Simulation summary

| Formula | Space group | System | Theory | Remark | Result | lab value |
|---|---|---|---|---|---|---|
| Hf<sub>2</sub>IrSi<sub>2</sub> | P4/mbm | - | PBEsol | - | ΔE<sub>f</sub> -1.04 eV/atom | - |
| wolframite-type zinc tungstate | - | Ag<sub>Zn</sub>, on 1 of 4 sublattice sites | r2SCAN | - | total spin magnetic moment of the cell 1 Bohr magnetons; highest spin moment of any atom 0.492 Bohr magnetons | - |
| Ag2CrBr6 | R-3 | sheet, 1 layer | HSE06 | - | theoretical band gap E<sub>g</sub> 0.00 eV | - |
| Ti<sub>4</sub>NbN<sub>4</sub> | I4/m | (100) face, d<sub>slab</sub> = 13.3 Å | PBEsol | - | density of electronic states g(E) within roughly 0.2 eV on either side of the Fermi level 0.547 states/eV per atom | - |
| Y2Sc5InN8 | P4/mmm | neutral In-on-Sc antisite (site 2 of 2), 32-atom cell, from the pure elements | r2SCAN+D3(BJ)-ATM | - | defect formation enthalpy ΔH<sub>f</sub> 4.62 eV | - |
| PtAu<sub>4</sub>Ag<sub>4</sub> | I4/mmm | - | SOGGA | doubtful: it includes the strain energy of another functional's geometry | ΔE<sub>f</sub> -0.02 eV/atom | - |
| HgZnSSe | P2221 | (110) surface, 8.1 Å film | PET-MAD-S 1.6 (machine-learned potential) | - | surface energy 0.28 J/m2 | - |
| BaCu<sub>2</sub>Al | P6<sub>3</sub>/mmc | (10-10) face, d<sub>slab</sub> = 7.4 Å | r2SCAN | - | mean nearest-neighbour (NN) spacing 2.609 Å; vertical distance between the film's topmost and bottommost nuclei 6.391 Å; minimum atomic pair distance r<sub>min</sub> 2.425 Å | - |
| Cu<sub>3</sub>ZnAl<sub>2</sub> | Imma | (001) face, d<sub>slab</sub> = 18.8 Å | HSE06 | - | theoretical band gap E<sub>g</sub> 0.00 eV | - |
| V<sub>3</sub>Se<sub>4</sub> | C2/m | - | LDA | - | density of electronic states g(E) within roughly 0.4 eV on either side of the Fermi level 0.699 states/eV per atom; degree of spin polarisation around E<sub>F</sub> 20.61 %; highest spin moment of any atom 1.670 Bohr magnetons | - |
| Ti<sub>5</sub>Ge<sub>2</sub>Si | Fmmm | Ti<sub>Ge</sub><sup>0</sup>, 32-atom cell, chemical potentials of the pure elements | LDA | doubtful: it includes the strain energy of another functional's geometry | defect formation enthalpy ΔH<sub>f</sub> 2.16 eV | - |
| IrMoO<sub>5</sub> | Amm2 | Ta<sub>Ir</sub>, on 1 of 4 sublattice sites | MS-PBEl | doubtful | density of electronic states g(E) within roughly 0.4 eV on either side of the Fermi level 0.334 states/eV per atom | - |
| Ti<sub>3</sub>MnRh<sub>2</sub> | P4/mmm | W<sub>Ti</sub> (14-fold site), on 1 of 12 sublattice sites | HSE06 | - | substitutional energy 1.92 eV | - |
| LaCN<sub>2</sub>F | P2<sub>1</sub>/m | (110) face, d<sub>slab</sub> = 12.6 Å | r2SCAN+rVV10 | doubtful: the cell isn't fully relaxed | IP 5.51 eV | - |
| CsLiTeBr2Cl4 | C2 | - | BLYP+D3(BJ) | doubtful | m<sub>h</sub>* (harmonic average over directions) 5.672 mₑ | - |
| In<sub>2</sub>Ga<sub>3</sub>Sb<sub>5</sub> | F222 | Se<sub>Sb</sub> (next to 4 In and 2 Sb), on 1 of 15 sublattice sites | r2SCAN+rVV10 | - | substitutional energy -0.76 eV | - |
| LaYPt<sub>2</sub> | Amm2 | - | optB88-vdW | - | density of electronic states g(E) within roughly 0.4 eV on either side of the Fermi level 0.678 states/eV per atom | - |
| NbMo<sub>2</sub>Pt | Ama2 | - | LDA | - | density of electronic states g(E) within roughly 0.2 eV on either side of the Fermi level 1.201 states/eV per atom | - |
| Cd<sub>4</sub>HgS<sub>4</sub>Te | Cm | (010) face, d<sub>slab</sub> = 6.3 Å | HISS | - | IP 6.42 eV | - |
| In5Bi | R32 | (10-10) surface, 9.9 Å film | r2SCAN+SOC | doubtful: the cells may differ in a second way, such as a distortion that only some of them made, so their differences needn't come from the stated change | workfunction 3.94 eV | - |
| VMnFeAl | F-43m | - | r2SCAN | doubtful | ΔE<sub>f</sub> -0.22 eV/atom | - |
| CaMg<sub>5</sub>La<sub>2</sub> | I4/mmm | (100) face, d<sub>slab</sub> = 7.4 Å | PBEsol | - | surface energy 0.77 J/m2 | - |
| Ti<sub>2</sub>VMoC<sub>4</sub> | R3m | - | HSE06 | - | density of electronic states g(E) within roughly 0.4 eV on either side of the Fermi level 0.327 states/eV per atom | - |
| germanium(IV) sulfide (GeS<sub>2</sub>) | Pc | B<sub>Ge</sub> (site 5 of 6), on 1 of 12 sublattice sites | mTASK | - | total spin magnetic moment of the cell 1 Bohr magnetons; highest spin moment of any atom 0.231 Bohr magnetons | - |
| MoRu<sub>2</sub> | P6<sub>3</sub>/mmc | (0001) face, d<sub>slab</sub> = 19.6 Å | MACE-MPA-0 (machine-learned potential) | - | surface energy 2.10 J/m2 | - |
| YVO4 | I41/amd | Pt substituting for V, 16.7% Pt | LDA+U | - | total spin magnetic moment of the cell 1 Bohr magnetons; highest spin moment of any atom 0.430 Bohr magnetons | - |
| fcc nickel | - | Nb<sub>Ni</sub>, on 1 of 27 sublattice sites | r2SCAN+rVV10 | - | substitutional energy -0.43 eV | - |
| HfTiAl<sub>4</sub> | F-43m | - | SCAN+rVV10 | - | density of electronic states g(E) within roughly 0.4 eV on either side of the Fermi level 0.379 states/eV per atom | - |
| Y<sub>3</sub>GaSi<sub>3</sub> | Imm2 | (010) face, d<sub>slab</sub> = 10.4 Å | HISS | - | workfunction 3.88 eV | - |
| TaS2 | - | N substituting for S in a sheet, 7.14% N | r2SCAN | - | vertical distance between the top and bottom atoms 3.178 Å; average nearest-neighbor distance at the 3-coordinate dopant site 1.996 Å; change in the in-plane area per atom -0.190 % | - |
| RuCuAl<sub>6</sub> | P2/m | V<sub>Ru</sub><sup>0</sup>, 32-atom cell, chemical potentials of the pure elements | PET-OMAD-S (machine-learned potential) | - | defect formation enthalpy ΔH<sub>f</sub> 1.88 eV | - |
| dihafnium silicide (Hf<sub>2</sub>Si) | P-62m | - | r2SCAN | - | ΔE<sub>f</sub> -0.71 eV/atom | Hf2Si (I4/mcm): formation enthalpy = -190 kJ/mol, or -0.65 eV/atom (298 K) |